Simulation summary

| Crystal | System | Functional | Remark | net areal density of Mo atoms added per cycle at 400 °C [atoms/nm²] |
|---|---|---|---|---|
| thermal ALD of Mo on Mo(110) from Mo(PhMe)2, then O2, then H2 | doses: 10 Pa for 2 s then 100 Pa for 10 s then 100 Pa for 10 s, with 5 s purges | a mean-field microkinetic model on r2SCAN+rVV10//rev-vdW-DF2 (worse than guessing on published processes) | this model missed its lab check; depends on steps whose barriers are unknown; the model has no sink for the precursor's carbon, so any that stays limits growth; saturation is unsure, as dense layers rebuild the surface; self-limited growth | 1.1 |